Crystal, Case, Method, Highest filled level relative to the vacuum (on the atom's side) [eV], Lowest empty level relative to the vacuum (on the atom's side) [eV]
"one Hf atom on a perfect, vacancy-free 1T-ZrS2 ML sheet (freestanding)", "where it lands, in a periodic sheet of 48 atoms", r2SCAN+rVV10, -5.10, -4.74